DFT results

gaseous Ni(MeCp), name: (methylcyclopentadienyl)nickel; ωB97M-V without VV10//ωB97X-D3(BJ) (remark: not checked against measurements); mean static electronic polarizability ⟨α⟩ 13.5 Å3
gaseous Ru(OMe)3, name: trimethoxoruthenium; ωB97M-V without VV10//ωB97X-D3(BJ) (remark: not checked against measurements); mean static electronic polarizability ⟨α⟩ 14.2 Å3
gaseous TiCl3(OCH2CF3), name: trichloro(2,2,2-trifluoroethoxo)titanium; ωB97M-V without VV10//ωB97X-D3(BJ) (remark: not checked against measurements); mean static electronic polarizability ⟨α⟩ 16.6 Å3
gaseous Zr(CH2SiMe3)Cl3, name: trichloro(trimethylsilylmethyl)zirconium; ωB97M-V without VV10//ωB97X-D3(BJ) (remark: not checked against measurements); mean static electronic polarizability ⟨α⟩ 23.5 Å3
gaseous Rh(NH2)2, name: diamidorhodium; ωB97M-V without VV10//ωB97X-D3(BJ) (remark: not checked against measurements); mean static electronic polarizability ⟨α⟩ 9.17 Å3
gaseous RhOCl2, name: dichlorooxorhodium; ωB97M-V without VV10//ωB97X-D3(BJ) (remark: not checked against measurements); mean static electronic polarizability ⟨α⟩ 10.4 Å3
gaseous MoHF5, name: pentafluorohydridomolybdenum; ωB97M-V without VV10//ωB97X-D3(BJ) (remark: not checked against measurements); mean static electronic polarizability ⟨α⟩ 7.04 Å3
gaseous ZnH(SMe), name: hydrido(methanethiolato)zinc; ωB97M-V without VV10//ωB97X-D3(BJ) (remark: not checked against measurements); mean static electronic polarizability ⟨α⟩ 9.22 Å3
gaseous WOI, name: iodooxotungsten; ωB97M-V without VV10//ωB97X-D3(BJ) (remark: not checked against measurements); mean static electronic polarizability ⟨α⟩ 12.1 Å3
gaseous SiEtF3, name: ethyltrifluorosilane; ωB97M-V without VV10//ωB97X-D3(BJ) (remark: not checked against measurements); mean static electronic polarizability ⟨α⟩ 7.06 Å3
gaseous GaMe3(PMe3), name: trimethyl(trimethylphosphine)gallium; ωB97M-V without VV10//ωB97X-D3(BJ) (remark: not checked against measurements); mean static electronic polarizability ⟨α⟩ 20.1 Å3
gaseous NbMe4, name: tetramethylniobium; ωB97M-V without VV10//ωB97X-D3(BJ) (remark: not checked against measurements); mean static electronic polarizability ⟨α⟩ 15.4 Å3
gaseous WF5(SMe), name: pentafluoro(methanethiolato)tungsten; ωB97M-V without VV10//ωB97X-D3(BJ) (remark: not checked against measurements); mean static electronic polarizability ⟨α⟩ 12.5 Å3
gaseous AlBr3(C2H4), name: tribromo(ethylene)aluminium; ωB97M-V without VV10//ωB97X-D3(BJ) (remark: not checked against measurements); mean static electronic polarizability ⟨α⟩ 16.8 Å3
gaseous MoCp(CO)3, name: tricarbonyl(cyclopentadienyl)molybdenum; ωB97M-V without VV10//ωB97X-D3(BJ) (remark: not checked against measurements); mean static electronic polarizability ⟨α⟩ 20.6 Å3
gaseous Pd(hfac)2, name: bis(hexafluoroacetylacetonato)palladium; ωB97M-V without VV10//ωB97X-D3(BJ) (remark: not checked against measurements); mean static electronic polarizability ⟨α⟩ 27.6 Å3